Calculated properties

compound & symmetry & functional & result \\
\hline
tantalum osmium arsenide TaOsAs & Pnma, orthorhombic & r²SCAN & mass density 16.02 g/cm³; formation energy with respect to competing phases 256 meV/atom; crystal binding energy relative to isolated atoms 6.48 eV per atom; total density of states (TDOS) at E$_{F}$ 0.25 per eV per atom \\
potassium tantalum selenide KTaSe$_{3}$ & Pna2$_{1}$, orthorhombic & r²SCAN & mass density 5.33 g/cm³; crystal binding energy relative to isolated atoms 4.39 eV per atom \\